## nickel(II) oxide, 2D slab, uniaxial strain εyy = +2.4%, y in-plane and ⊥ shortest lattice vector
rigid-ion Morse (force field) results
strain energy: 6.893 meV atom⁻¹
uniaxial stress (tension positive): 2.180 N/m

## palladium diantimonide [Pa-3, No. 205], -2% [110] uniaxial strain
CHGNet 0.3.0 (machine-learned potential) results
strain energy: 0.488 meV atom⁻¹
axial stress under uniaxial loading (tensile positive): -0.339 GPa

## Ba2ZrTiO6 [P4/mmm, No. 123], +1% equibiaxial strain in (001)
rigid-ion Morse (force field) results
strain energy: 2.773 meV atom⁻¹
average in-plane stress (tensile positive): 3.165 GPa

## SnCSi2O8 [C2], -1.5% biaxial strain in the (010) plane
CHGNet 0.3.0 (machine-learned potential) results
strain energy: 1.144 meV atom⁻¹
average in-plane stress (tensile positive): -0.952 GPa